Computed values

At the LAK on r2SCAN geometries level, an In atom (bonded to 5 O at 2.10 to 2.22 Å) in amorphous phase of In-Ga-Zn-O with 1:2:1 cation stoichiometry (quenched, defect-free, sample ID 2) (remark: such values missed their lab check, which had only other elements; a learned potential made the glass) shows a quadrupole coupling C_Q of ¹¹⁵In of -187 MHz.
At the HSE06 on r2SCAN geometries level, an In atom (bonded to 5 O; 2.65 Å from the defect) at interstitial H (charge +1; as a hydroxyl; nearest metals Ga at 2.4 Å, In at 2.7 Å, In at 2.8 Å, Ga at 2.9 Å and Zn at 3.0 Å) in amorphous phase of In-Ga-Zn-O with 2:1:1 cation stoichiometry (remark: such values missed their lab check, which had only other elements; a learned potential made the glass) shows a quadrupole coupling C_Q of ¹¹⁵In of 247 MHz.